First-principles data

Crystal; System; Functional; Remark; Result
Si vacancy near the HfO2/Si(001) interface; 1.6 Å into the Si from interface 2, the lower (001) face of Si against HfO2, at a site bonded to 4 Si, Fermi level at the VBM of Si, against Si; r²SCAN; "one site in one model; a nearby site is lower; a lower state of another sort isn't counted; includes a wider rearrangement of the stack; not converged with the cell's size; not checked against measurements"; E_f (q = 0) 2.79 eV
chemisorbed atomic H on an Ru(10-15) surface carrying 1.8 × 10¹⁴ cyclohexa-1,3-diene molecules per cm²; 1.69 nm² cell, chd: 1,3-cyclohexadiene; rev-vdW-DF2; this method missed its lab check on clean surfaces; formation energy E_f with respect to gaseous H2 -0.64 eV